{"formula": "Pt monomer on bare MgO(100)", "case": "unreacted adsorbed state", "xc": "HSE06+D3(BJ)//r2SCAN+rVV10", "remark": "the same calculation in r2SCAN+rVV10 missed its lab check", "energy released on adsorbing a free atom from vacuum (positive if exothermic) [eV]": 2.59}
{"formula": "single Ir adatom on Mo(110)-(2×1)-O with 0.5 ML of O in threefold hollow sites", "case": "reactive adsorption included", "xc": "RPBE", "remark": "the same calculation in r2SCAN+rVV10 missed its lab check; it reacts with the surface, and a lower structure may well be missing", "energy released on adsorbing a free atom from vacuum (positive if exothermic) [eV]": 4.99}
{"formula": "isolated Au adatom on H-covered Si(111) (H bound 1:1 to the top-layer Si atoms)", "case": "reactive adsorption included", "xc": "rev-vdW-DF2", "remark": "the same calculation in r2SCAN+rVV10 missed its lab check; it reacts with the surface, and a lower structure may well be missing", "energy released on adsorbing a free atom from vacuum (positive if exothermic) [eV]": 0.95}
{"formula": "a single Ru adatom on a free monolayer of MoS2, with one top S in 16 missing", "case": "unreacted with the surface", "xc": "rev-vdW-DF2", "remark": "the same calculation in r2SCAN+rVV10 missed its lab check", "energy released on adsorbing a free atom from vacuum (positive if exothermic) [eV]": 4.99}
{"formula": "cobalt adatom on ruthenium (0001)", "case": "unreacted adsorbed state", "xc": "RPBE", "remark": "the same calculation in r2SCAN+rVV10 missed its lab check", "energy released on adsorbing a free atom from vacuum (positive if exothermic) [eV]": 3.54}
{"formula": "W monomer on bare AlN(10-10)", "case": "unreacted adsorbed state", "xc": "DFT (PBEsol)", "remark": "the same calculation in r2SCAN+rVV10 missed its lab check", "energy released on adsorbing a free atom from vacuum (positive if exothermic) [eV]": 3.96}
{"formula": "Mo_1 on monolayer WSe2", "case": "unreacted adsorbed state", "xc": "DFT (PBEsol)", "remark": "the same calculation in r2SCAN+rVV10 missed its lab check", "energy released on adsorbing a free atom from vacuum (positive if exothermic) [eV]": 0.96}
{"formula": "Ag monomer on bare GaN(10-10)", "case": "unreacted adsorbed state", "xc": "rev-vdW-DF2", "remark": "the same calculation in r2SCAN+rVV10 missed its lab check", "energy released on adsorbing a free atom from vacuum (positive if exothermic) [eV]": 1.46}